## tetragonal RuCu₈ in I4/mmm
PET-OMat-S (machine-learned potential) results
volume: 12.1 Å³/atom